DFT results

Within TASK, interstitial oxygen near the interface between amorphous ZrO2 and the underlying amorphous SiO2 (0.4 Å into amorphous ZrO2 from interface 1, bonded to 1 O + 1 Zr at charge +2 and to 1 Si + 1 Zr at charge -2) (remark: one site in one model; one charge is only metastable; the glass itself may hold the carrier; includes a wider rearrangement of the stack; not converged with the cell's size; the same calculation in HSE06 missed its lab check) is found to have a defect level (+2/+1) above EV of a-ZrO2 of -0.35 eV.
Within TASK, interstitial oxygen near the interface between amorphous ZrO2 and the underlying amorphous Al2O3 (d = 5.1 Å from interface 2 into a-Al2O3, bonding: 2 O (q = +2), 3 Al (q = -2)) (remark: one site in one model; the glass itself may hold the carrier; the defect moves or rebonds away from this site; its depth differs with its charge; the same calculation in HSE06 missed its lab check) is found to have a defect level (+2/0) above EV of a-ZrO2 of 0.50 eV.